DFT-HSE06 predicts that a missing oxygen atom in theta-aluminium oxide (on the O site with 3 Al neighbours at a mean 1.83 Å, net spin 0 μB at charge +2 and 1 μB at charge +1) (remark: one charge is never the lowest (negative U); such values missed their lab check) has a reorganization energy in charge state +2, from the optimized geometry of charge state +1 of 2.52 eV and a reorganization energy in charge state +1, from the optimized geometry of charge state +2 of 2.20 eV.